First-principles data

- amorphous HfO2 with 6.7 OH per nm², reaction O-H* + LaCp3 → O-La(C5H5)2* + CpH (LaCp3 = tris(cyclopentadienyl)lanthanum), 1.19 nm² cell: HSE06-D3(BJ)//r2SCAN+rVV10 (remark: not checked against measurements; one patch of a glass that a learned potential made) ΔE_rxn (separated reactants → adsorbed products) -2.04 eV, ΔEr for non-interacting reactants going to non-interacting products -1.51 eV, desorption energy of the gaseous by-product 0.53 eV